| formula | case | method | remark | result |
|---|---|---|---|---|
| underdense amorphous InGaZnO<sub>4</sub> of density 4.75 g/cm³ | Zn atom (neighbours O at 1.86, 1.87 and 1.94 Å; nearest metal Zn at 3.07 Å; 2.03 Å from the defect) at an O vacancy (charge +2; the missing O was bonded to 1 In and 3 Zn; nearest metals In at 2.0 Å, Zn at 2.0 Å, Zn at 2.3 Å, Zn at 3.1 Å and Zn at 3.2 Å) | r2SCAN ΔSCF | not checked against measurements; a learned potential made the glass; without the cell's charged background, about 0.2 eV higher per unit of positive charge | zinc 2p core-level binding energy minus its mean value in the film without defects 0.67 eV |
| amorphous In-Ga-Zn oxide (In:Ga:Zn = 4:2:3) | Zn atom (neighbours O at 1.93, 2.03, 2.31 and 2.31 Å; H at 1.61 Å; nearest metal In at 3.16 Å; 1.61 Å from the defect) at an O vacancy holding one H (charge -1; as H on metal; the missing O was bonded to 3 In and 1 Zn; nearest metals In at 1.9 Å, In at 2.2 Å, In at 2.2 Å, In at 2.4 Å and Zn at 2.9 Å) | r2SCAN ΔSCF | not checked against measurements; a learned potential made the glass; it may ionize in a larger cell; metals trap two of the electrons, and in HSE06 such forms are almost never as stable as charge +1; without the cell's charged background, about 0.2 eV higher per unit of positive charge | zinc 2p core-level binding energy minus its mean value in the film without defects -0.34 eV |
| amorphous In-Zn oxide (In:Zn = 1:3) | Zn atom (neighbours O at 1.93, 1.95, 1.97 and 2.16 Å; nearest metal Zn at 2.98 Å; 2.23 Å from the defect) at interstitial H (charge +1; as a hydroxyl; nearest metals Zn at 2.2 Å, Zn at 2.3 Å, In at 2.7 Å, In at 2.8 Å and Zn at 2.9 Å) | r2SCAN ΔSCF | not checked against measurements; a learned potential made the glass; without the cell's charged background, about 0.2 eV higher per unit of positive charge | zinc 2p core-level binding energy minus its mean value in the film without defects 0.12 eV |
| amorphous indium gallium zinc oxide with an atomic ratio of In:Ga:Zn = 1:3:2 | Zn atom (neighbours O at 1.96, 1.98 and 2.06 Å; H at 1.67 Å; nearest metal In at 2.92 Å; 1.67 Å from the defect) at interstitial H (charge -1; as H on metal; nearest metals Zn at 1.7 Å, In at 1.8 Å, Ga at 2.8 Å, In at 3.2 Å and Zn at 3.2 Å) | HSE06 ΔSCF on r2SCAN geometries | not checked against measurements; a learned potential made the glass; the structure isn't a minimum in HSE06; usually not the lowest form at this charge; without the cell's charged background, about 0.2 eV higher per unit of positive charge | zinc 2p core-level binding energy minus its mean value in the film without defects 0.19 eV |
| amorphous In-Ga-Zn oxide (In:Ga:Zn = 2:2:1) | Zn atom (neighbours O at 1.93, 2.02, 2.10, 2.10 and 2.21 Å; nearest metal Zn at 2.67 Å), defect-free, quenched sample 4 | HSE06 ΔSCF on r2SCAN geometries | not checked against measurements; a learned potential made the glass | zinc 2p core-level binding energy minus its mean value in the film without defects -0.08 eV |
| amorphous indium gallium zinc oxide with an atomic ratio of In:Ga:Zn = 3:1:2 | Zn atom (neighbours O at 1.96, 1.96, 1.98 and 2.08 Å; nearest metal In at 2.88 Å; 2.36 Å from the defect) at interstitial H (charge +1; as a hydroxyl; nearest metals Zn at 2.3 Å, Zn at 2.4 Å, In at 2.6 Å, In at 2.6 Å and In at 2.8 Å) | HSE06 ΔSCF on r2SCAN geometries | not checked against measurements; a learned potential made the glass; without the cell's charged background, about 0.2 eV higher per unit of positive charge | zinc 2p core-level binding energy minus its mean value in the film without defects -0.23 eV |
| amorphous In-Ga-Zn oxide (In:Ga:Zn = 1:1:2) | Zn atom (neighbours O at 1.90, 1.94, 1.94 and 2.02 Å; nearest metal Zn at 3.07 Å; 2.49 Å from the defect) at interstitial H (charge +1; as a hydroxyl; nearest metals Zn at 2.5 Å, Zn at 2.6 Å, Zn at 2.6 Å, Zn at 2.9 Å and Zn at 3.0 Å) | HSE06 ΔSCF on r2SCAN geometries | not checked against measurements; a learned potential made the glass; includes a lasting rearrangement of the glass; without the cell's charged background, about 0.2 eV higher per unit of positive charge | zinc 2p core-level binding energy minus its mean value in the film without defects 0.21 eV |
| amorphous indium gallium zinc oxide with an atomic ratio of In:Ga:Zn = 1:3:6 | Zn atom (with a share of the trapped electrons; neighbours O at 1.99, 2.13 and 2.22 Å; nearest metal Zn at 2.51 Å; 2.69 Å from the defect) at interstitial H (charge -1; as a hydroxyl; nearest metals Zn at 2.5 Å, Zn at 2.6 Å, Zn at 2.7 Å, Ga at 2.8 Å and Ga at 2.8 Å) | LAK ΔSCF on r2SCAN geometries | not checked against measurements; a learned potential made the glass; metals trap two of the electrons, and in HSE06 such forms are almost never as stable as charge +1; without the cell's charged background, about 0.2 eV higher per unit of positive charge | zinc 2p core-level binding energy minus its mean value in the film without defects 0.41 eV |
| In-Zn-O in the amorphous phase (In:Zn at. ratio 1:5) | Zn atom (neighbours O at 1.98, 1.99 and 2.00 Å; H at 1.71 Å; nearest metal Zn at 3.00 Å; 1.71 Å from the defect) at an O vacancy holding one H (charge -1; as H on metal; the missing O was bonded to 4 Zn; nearest metals Zn at 1.8 Å, Zn at 1.9 Å, Zn at 2.4 Å, Zn at 2.6 Å and Zn at 3.2 Å) | r2SCAN ΔSCF | not checked against measurements; a learned potential made the glass; it may ionize in a larger cell; metals trap two of the electrons, and in HSE06 such forms are almost never as stable as charge +1; without the cell's charged background, about 0.2 eV higher per unit of positive charge | zinc 2p core-level binding energy minus its mean value in the film without defects 0.51 eV |
| amorphous Al2O3 on amorphous In3GaZn2O8 | Zn atom (bonded to 4 O at 1.93 to 2.01 Å; 7.3 Å into the amorphous In3GaZn2O8 from the interface) in a stack | r2SCAN ΔSCF on HSE06 geometries | atoms' shifts narrowly missed their lab check; one small model of the interface | zinc 2p binding energy minus its average over the interior of the amorphous In<sub>3</sub>GaZn<sub>2</sub>O<sub>8</sub> layer -0.10 eV |
| amorphous In-Zn oxide (In:Zn = 1:1) | Zn atom (neighbours O at 1.90, 2.00, 2.03 and 2.07 Å; nearest metal In at 2.90 Å), defect-free, quenched sample 4 | r2SCAN ΔSCF | not checked against measurements; a learned potential made the glass | zinc 2p core-level binding energy minus its mean value in the film without defects 0.17 eV |
| amorphous indium gallium zinc oxide with an atomic ratio of In:Ga:Zn = 1:1:4 | metal with a share of the trapped electrons at an O vacancy holding one H (charge -1; with two electrons trapped on metals) | LAK ΔSCF on r2SCAN geometries | not checked against measurements; a learned potential made the glass; without the cell's charged background, about 0.2 eV higher per unit of positive charge; most sites may ionize in a larger cell; some sites include a lasting rearrangement of the glass; most sites are probably less stable than at charge +1 | Zn 2p core-level shift (CLS) averaged over the 3 sites with 2 O as bonded neighbours and referenced to the mean Zn binding energy in the defect-free film 0.12 eV; Zn 2p core-level shift (CLS) averaged over the 6 sites with 3 O as bonded neighbours and referenced to the mean Zn binding energy in the defect-free film -0.07 eV |
| amorphous indium gallium zinc oxide with an atomic ratio of In:Ga:Zn = 5:1:6 | Zn atom (neighbours O at 1.88, 1.94 and 2.11 Å; H at 1.62 Å; nearest metal Zn at 2.72 Å; 1.62 Å from the defect) at interstitial H (charge -1; as H on metal; nearest metals Zn at 1.6 Å, In at 2.0 Å, Zn at 3.0 Å, Ga at 3.1 Å and Zn at 3.2 Å) | HSE06 ΔSCF on r2SCAN geometries | not checked against measurements; a learned potential made the glass; usually not the lowest form at this charge; without the cell's charged background, about 0.2 eV higher per unit of positive charge | zinc 2p core-level binding energy minus its mean value in the film without defects 0.06 eV |